First-principles data

MgZn4S3Te2 in No. 44 (under uniaxial strain of +2% in the [100] direction, other dimensions fixed) was studied in vdW-DF3-opt1, where its calculated smallest direct gap equals 1.008 eV.
Al2B6N5P3 in No. 156 was studied in r²SCAN, where its calculated smallest direct gap equals 1.143 eV.
LaGaSeS in No. 6 was studied in HSE06, where its calculated smallest direct gap equals 1.793 eV.
Within RS-DDH, CsIrSe2 in P-3m1 is found to have a calculated smallest direct gap of 2.042 eV.
HfAs2O6F2 in No. 164 was studied in r2SCAN+rVV10, where its calculated smallest direct gap equals 4.578 eV.
Tl2YbCl4 in I4/mmm (on the lattice of Cs2YbCl4) was studied in HSE06, where its calculated smallest direct gap equals 1.762 eV.
Na3BiS4 in I-42m was studied in r2SCAN+SOC, where its calculated smallest direct gap equals 1.683 eV.
Within HSE06, Bi2O2Se in I4/mmm (+0.5% uniaxial strain along [001]) is found to have a calculated smallest direct gap of 2.261 eV.